Formula; Symmetry; System; Method; Remark; Result
Mo8Co3Ir5; Fmm2, orthorhombic; -; r²SCAN; -; E_f -0.14 eV/atom
Re8CrFeSi6; I-42m, tetragonal; -; r²SCAN; -; "mass density 13.92 g cm⁻³; avg. NN distance rNN 2.446 Å; lattice constant a 9.384 Å; cell parameter along the c axis 4.785 Å; Cr–neighbour distance averaged over the 6 closest atoms 2.467 Å; Fe–neighbour distance averaged over the 6 closest atoms 2.440 Å"
CdCN2; R-3m; Ni substituting for Cd, 1 in 8; HSE; -; "theoretical widest band gap in the vicinity of the Fermi level 3.327 eV; theoretical electronic gap between occupied and empty levels 3.327 eV; total magnetic moment per cell 2 μB; maximum atom-resolved spin moment 1.708 μB"
Co3PtCu5; Fmm2, orthorhombic; -; EAM (force field); -; K0 157 GPa
(110)-oriented RhNi3Al4 surface; P4/mmm, tetragonal; slab thickness = 4.1 Å; r²SCAN; doubtful; density of states within about 0.2 eV of the Fermi energy 0.676 states/eV per atom
NiAlNO; P4/nmm; (101) surface, 6.3 Å film; HSE; -; ionization energy 4.30 eV
D019 Ti3In; -; -; MS-B86bl; -; density of states within about 0.4 eV of the Fermi energy 1.185 states/eV per atom
WMoS4; Cm; As substituting for S (site 1 of 4), 1 in 24; r2SCAN+D3(BJ); -; "lattice constant a 12.32 Å; unit-cell parameter b 3.186 Å; cell parameter along the c axis 5.516 Å; mean distance between the dopant and its 3 nearest neighbours 2.534 Å; ΔV/V (per-atom volumes) -0.433 %"
Fr2PtTe2; Immm; neutral Pt vacancy, 35-atom cell; DFT-LDA; doubtful: the moment doesn't fit the electron count, so bands are partly filled on this k-mesh; "theoretical widest band gap in the vicinity of the Fermi level 0.678 eV; theoretical electronic gap between occupied and empty levels 0.000 eV"
(001)-oriented Pt4Ag surface; C2/m, monoclinic; slab thickness = 12.0 Å; DFT-LDA; doubtful: it includes the strain energy of another functional's geometry; E_surf 2.47 J m⁻²
Zr2PtPd; Pmn21, orthorhombic; -; optB86b-vdW; -; theoretical bandgap 0.00 eV
HfPdNiAl; P-6m2, hexagonal; neutral Ni on the Pd site (NiPd), supercell of 32 atoms; r²SCAN; -; density of states within about 0.4 eV of the Fermi energy 0.513 states/eV per atom